{"compound": "oxygen vacancy in amorphous Ga–Zn–O (Ga:Zn = 5:1)", "system": "174-atom cell, configuration 7, Fermi energy at the conduction band edge, ½O2 reference", "method": "DD-PBE0", "remark": "a learned potential made the glass; not checked against measurements", "formation energy at the most stable site in charge state +2 [eV]": 4.91, "formation energy at the most stable site in charge state 0 [eV]": 3.07}
{"compound": "interstitial H in amorphous Ga-Zn oxide (Ga:Zn = 1:5)", "system": "150-atom sample no. 6, Fermi level at the conduction band minimum, against ½H2", "method": "HSE06 (relaxed in HSE06)", "remark": "a learned potential made the glass; not checked against measurements; includes a lasting rearrangement of the glass", "defect formation energy at the lowest-energy site (q = -1, OH beside two trapped electrons) [eV]": 0.44}
{"compound": "an O vacancy in amorphous In-Ga-Zn oxide (In:Ga:Zn = 3:2:1)", "system": "mean over samples, Fermi level at the conduction band minimum, against ½O2", "method": "HISS", "remark": "a learned potential made the glass; not checked against measurements", "formation energy at the most stable site in charge state +2 [eV]": 2.83, "formation energy at the most stable site in charge state 0 [eV]": 2.68}
{"compound": "H_i in a-InGaZnO4 (quench rate 3 K/ps)", "system": "168-atom cell, configuration 5, Fermi energy at the conduction band edge, ½H2 reference", "method": "HISS", "remark": "a learned potential made the glass; not checked against measurements; includes a lasting rearrangement of the glass", "defect formation energy at the lowest-energy site (q = -1, OH beside two trapped electrons) [eV]": 0.34}
{"compound": "interstitial H in amorphous In-Zn-O with an In/Zn atomic ratio of 2/1", "system": "168-atom cell, configuration 1, Fermi energy at the conduction band edge, ½H2 reference", "method": "HISS", "remark": "a learned potential made the glass; not checked against measurements", "formation energy at the most stable site in charge state +1 [eV]": -1.16, "most-stable-site formation energy (charge -1, only hydridic H counted at -1) [eV]": 0.75}
{"compound": "an O vacancy in amorphous In-Zn oxide (In:Zn = 5:1)", "system": "174-atom sample no. 5, Fermi level at the conduction band minimum, against ½O2", "method": "DD-PBE0", "remark": "a learned potential made the glass; not checked against measurements; corrected for the glass's own relaxation", "formation energy at the most stable site in charge state +2 [eV]": 1.78}
{"compound": "hydrogen interstitial (H_i) in a-In-Ga-Zn-O with In:Ga:Zn = 1:1:4", "system": "averaged over samples, E_F at the CBM, relative to ½H2", "method": "HSE", "remark": "a learned potential made the glass; not checked against measurements", "formation energy at the most stable site in charge state +1 [eV]": -0.99, "most-stable-site formation energy (charge -1, only hydridic H counted at -1) [eV]": 0.60}
{"compound": "vacant O site in amorphous In–Ga–Zn oxide (In:Ga:Zn = 3:1:2)", "system": "168-atom cell, configuration 2, Fermi energy at the conduction band edge, ½O2 reference", "method": "HSE06 (relaxed in HSE06)", "remark": "a learned potential made the glass; not checked against measurements", "formation energy at the most stable site in charge state +2 [eV]": 1.70, "formation energy at the most stable site in charge state 0 [eV]": 2.24}
{"compound": "vacant O site in amorphous In–Ga–Zn oxide (In:Ga:Zn = 4:2:3)", "system": "168-atom cell, configuration 2, Fermi energy at the conduction band edge, ½O2 reference", "method": "HSE06 (relaxed in HSE06)", "remark": "a learned potential made the glass; not checked against measurements", "formation energy at the most stable site in charge state +2 [eV]": 1.83, "formation energy at the most stable site in charge state 0 [eV]": 1.98}
{"compound": "an O vacancy in amorphous In-Ga oxide (In:Ga = 1:1)", "system": "180-atom sample no. 5, Fermi level at the conduction band minimum, against ½O2", "method": "HSE06 (relaxed in HSE06)", "remark": "a learned potential made the glass; not checked against measurements", "formation energy at the most stable site in charge state +2 [eV]": 2.19, "formation energy at the most stable site in charge state 0 [eV]": 2.54}
{"compound": "interstitial H in amorphous In-Zn-O with an In/Zn atomic ratio of 1/2", "system": "156-atom cell, configuration 3, Fermi energy at the conduction band edge, ½H2 reference", "method": "HSE", "remark": "a learned potential made the glass; not checked against measurements; includes a lasting rearrangement of the glass", "defect formation energy at the lowest-energy site (q = -1, OH beside two trapped electrons) [eV]": -0.11}
{"compound": "interstitial H in amorphous In-Ga-O with an In/Ga atomic ratio of 3/1", "system": "180-atom cell, configuration 4, Fermi energy at the conduction band edge, ½H2 reference", "method": "HSE", "remark": "a learned potential made the glass; not checked against measurements", "formation energy at the most stable site in charge state +1 [eV]": -1.19, "most-stable-site formation energy (charge -1, only hydridic H counted at -1) [eV]": 1.01}
{"compound": "interstitial H in amorphous In-Ga-O with an In/Ga atomic ratio of 1/5", "system": "180-atom cell, configuration 5, Fermi energy at the conduction band edge, ½H2 reference", "method": "DD-PBE0", "remark": "a learned potential made the glass; not checked against measurements", "formation energy at the most stable site in charge state +1 [eV]": -0.09, "most-stable-site formation energy (charge -1, only hydridic H counted at -1) [eV]": -0.15}
{"compound": "hydrogen interstitial (H_i) in a-In-Ga-Zn-O with In:Ga:Zn = 2:1:3", "system": "162-atom cell, configuration 2, Fermi energy at the conduction band edge, ½H2 reference", "method": "r²SCAN", "remark": "a learned potential made the glass; not checked against measurements; includes a lasting rearrangement of the glass", "defect formation energy at the lowest-energy site (q = -1, OH beside two trapped electrons) [eV]": 0.16}
{"compound": "vacant O site in amorphous In–Ga–Zn oxide (In:Ga:Zn = 4:1:1)", "system": "174-atom cell, configuration 7, Fermi energy at the conduction band edge, ½O2 reference", "method": "DD-PBE0", "remark": "a learned potential made the glass; not checked against measurements; corrected for the glass's own relaxation", "formation energy at the most stable site in charge state 0 [eV]": 2.47}
{"compound": "hydrogen interstitial (H_i) in a-In-Ga-Zn-O with In:Ga:Zn = 1:3:2", "system": "averaged over samples, E_F at the CBM, relative to ½H2", "method": "HISS", "remark": "a learned potential made the glass; not checked against measurements", "formation energy at the most stable site in charge state +1 [eV]": -0.36, "most-stable-site formation energy (charge -1, only hydridic H counted at -1) [eV]": 0.07}
{"compound": "interstitial H in amorphous Ga-Zn-O with an Ga/Zn atomic ratio of 2/1", "system": "168-atom cell, configuration 3, Fermi energy at the conduction band edge, ½H2 reference", "method": "HISS", "remark": "a learned potential made the glass; not checked against measurements", "formation energy at the most stable site in charge state +1 [eV]": -0.13, "most-stable-site formation energy (charge -1, only hydridic H counted at -1) [eV]": 0.15}
{"compound": "interstitial H in amorphous Ga-Zn oxide (Ga:Zn = 1:1)", "system": "162-atom sample no. 2, Fermi level at the conduction band minimum, against ½H2", "method": "DD-PBE0", "remark": "a learned potential made the glass; not checked against measurements; corrected for the glass's own relaxation", "formation energy at the most stable site in charge state +1 [eV]": 0.12}
{"compound": "interstitial H in amorphous In-Zn-O with an In/Zn atomic ratio of 1/1", "system": "162-atom cell, configuration 7, Fermi energy at the conduction band edge, ½H2 reference", "method": "HISS", "remark": "a learned potential made the glass; not checked against measurements; includes a lasting rearrangement of the glass", "defect formation energy at the lowest-energy site (q = -1, OH beside two trapped electrons) [eV]": 0.24}
{"compound": "interstitial H in amorphous In-Zn-O with an In/Zn atomic ratio of 1/3", "system": "153-atom cell, configuration 1, Fermi energy at the conduction band edge, ½H2 reference", "method": "r²SCAN", "remark": "a learned potential made the glass; not checked against measurements; the trap may ionise in a larger cell; includes a lasting rearrangement of the glass", "defect formation energy at the lowest-energy site (q = -1, OH beside two trapped electrons) [eV]": 0.13}
{"compound": "hydrogen interstitial (H_i) in a-In-Ga-Zn-O with In:Ga:Zn = 2:2:1", "system": "168-atom cell, configuration 4, Fermi energy at the conduction band edge, ½H2 reference", "method": "DD-PBE0", "remark": "a learned potential made the glass; not checked against measurements", "formation energy at the most stable site in charge state +1 [eV]": -0.40, "most-stable-site formation energy (charge -1, only hydridic H counted at -1) [eV]": 0.03}
{"compound": "O-vacancy defect in amorphous In2O3", "system": "180-atom cell, configuration 4, Fermi energy at the conduction band edge, ½O2 reference", "method": "r²SCAN", "remark": "a learned potential made the glass; not checked against measurements; corrected for the glass's own relaxation; the neutral vacancy may ionise in a larger cell", "formation energy at the most stable site in charge state 0 [eV]": 2.51}
{"compound": "hydrogen interstitial (H_i) in a-In-Ga-Zn-O with In:Ga:Zn = 2:1:2", "system": "averaged over samples, E_F at the CBM, relative to ½H2", "method": "HSE", "remark": "a learned potential made the glass; not checked against measurements", "formation energy at the most stable site in charge state +1 [eV]": -1.30, "most-stable-site formation energy (charge -1, only hydridic H counted at -1) [eV]": 0.85}
{"compound": "vacant O site in amorphous In–Ga–Zn oxide (In:Ga:Zn = 5:1:6)", "system": "averaged over samples, E_F at the CBM, relative to ½O2", "method": "DD-PBE0", "remark": "a learned potential made the glass; not checked against measurements", "formation energy at the most stable site in charge state +2 [eV]": 2.34, "formation energy at the most stable site in charge state 0 [eV]": 2.49}
{"compound": "interstitial H in amorphous In-Ga-Zn oxide (In:Ga:Zn = 1:2:1)", "system": "171-atom sample no. 2, Fermi level at the conduction band minimum, against ½H2", "method": "HSE", "remark": "a learned potential made the glass; not checked against measurements", "formation energy at the most stable site in charge state +1 [eV]": -0.98, "most-stable-site formation energy (charge -1, only hydridic H counted at -1) [eV]": 0.59}
{"compound": "H at an interstitial site in a-Ga2O3", "system": "180-atom cell, configuration 1, Fermi energy at the conduction band edge, ½H2 reference", "method": "HSE", "remark": "a learned potential made the glass; not checked against measurements", "formation energy at the most stable site in charge state +1 [eV]": -0.21, "most-stable-site formation energy (charge -1, only hydridic H counted at -1) [eV]": 0.30, "defect formation energy at the lowest-energy site (q = -1, OH beside two trapped electrons) [eV]": 0.02}
{"compound": "vacant O site in amorphous In–Ga–Zn oxide (In:Ga:Zn = 2:1:1)", "system": "171-atom cell, configuration 7, Fermi energy at the conduction band edge, ½O2 reference", "method": "r²SCAN", "remark": "a learned potential made the glass; not checked against measurements", "formation energy at the most stable site in charge state +2 [eV]": 1.54, "formation energy at the most stable site in charge state 0 [eV]": 2.39}